Calculated properties

GGA-PBEsol predicts that CeRu2Si2 [I4/mmm, tetragonal] (under biaxial strain of -0.5% in the (001) plane) (remark: doubtful) has a density of states within about 0.2 eV of the Fermi level of 1.131 states/eV per atom.

GGA-PBE predicts that BaSrGe2O6 [P4/mmm, tetragonal] has a density of states within about 0.2 eV of the Fermi level of 0.021 states/eV per atom, a shear modulus (Hill average) of 106.2 GPa, a Young's modulus (Hill average) of 252.6 GPa, an elastic constant C11 of 235.7 GPa, an elastic constant C12 of 87.49 GPa and an elastic constant C13 of 83.67 GPa.

r2SCAN+D3(BJ) gives AuCuSn2 [P-3m1] (+1.2% uniaxial strain along [0001]) a density of states within about 0.2 eV of the Fermi level of 0.307 states/eV per atom and a mean Fermi velocity of 12.04 10⁵ m/s.

r²SCAN gives LiLaCdSb2 [Pmmm, orthorhombic] (under an applied pressure of 5 GPa) a density of states within about 0.2 eV of the Fermi level of 0.336 states/eV per atom.

GGA-PBE gives MnP-type WP [Pnma] (+1.5% biaxial strain in the (001) plane) a density of states within about 0.2 eV of the Fermi level of 0.436 states/eV per atom, an energy relative to the unstrained cell of 5.830 meV/atom and a mean in-plane stress, positive in tension of 4.237 GPa.

MS2 predicts that VNbSe4 [Cmmm] (+1% biaxial strain in the (001) plane) has a density of states within about 0.2 eV of the Fermi level of 0.541 states/eV per atom, a spin polarisation near the Fermi level of 38.68 % and a largest spin moment on one atom of 1.449 μB.

DFT-LDA gives Zr2InC MAX phase (under biaxial strain of +2% in the (0001) plane, other dimensions fixed) (remark: doubtful: the average over energy may be far from the value at the Fermi level itself, and can even change the other way) a density of states within about 0.2 eV of the Fermi level of 0.292 states/eV per atom.

LAK predicts that Hf4CrN5 [I4/m, tetragonal] has a density of states within about 0.2 eV of the Fermi level of 0.303 states/eV per atom, a spin polarisation near the Fermi level of 17.19 % and a largest spin moment on one atom of 2.997 μB.

GGA-PBEsol predicts that Ni3Cu2Al5 [P4/mmm, tetragonal] (uniaxial [110] strain of +1.5%) (remark: doubtful: the k-mesh, or the interpolation on it, may be too coarse) has a density of states within about 0.2 eV of the Fermi level of 0.260 states/eV per atom.

revTPSS gives MnCdSeTe [P3m1, trigonal] a density of states within about 0.2 eV of the Fermi level of 0.167 states/eV per atom, a mean Fermi velocity of 3.005 10⁵ m/s, a spin polarisation near the Fermi level of 11.08 % and a largest spin moment on one atom of 4.251 μB.

GGA-PBE predicts that Ba2BiTaO6 [P4/mmm, tetragonal] has a density of states within about 0.2 eV of the Fermi level of 0.083 states/eV per atom.

rev-vdW-DF2 predicts that MoReTe4 [P-6m2, hexagonal] has a density of states within about 0.2 eV of the Fermi level of 0.624 states/eV per atom, a spin polarisation near the Fermi level of 13.73 % and a largest spin moment on one atom of 0.336 μB.

DFT-LDA gives PtFe [R-3m] a density of states within about 0.2 eV of the Fermi level of 0.809 states/eV per atom, a mean Fermi velocity of 4.281 10⁵ m/s, a spin polarisation near the Fermi level of -39.23 % and a largest spin moment on one atom of 2.790 μB. Measurements on PtFe (CuAuI type, P4/mmm) find an ordered moment of 2.8 μB (for Fe, 300 K, atomically ordered).

LAK gives Ni3Sb [P63/mmc] a density of states within about 0.2 eV of the Fermi level of 0.780 states/eV per atom.

r²SCAN gives TaNbVC2 [R3m] (+2.25% uniaxial strain along [0001], other dimensions held) a density of states within about 0.2 eV of the Fermi level of 0.393 states/eV per atom, an energy relative to the unstrained cell of 8.634 meV/atom and a uniaxial stress, positive in tension of 10.04 GPa.

PW91 predicts that SrLuAl4Ge4 [P2/m] has a density of states within about 0.2 eV of the Fermi level of 0.210 states/eV per atom.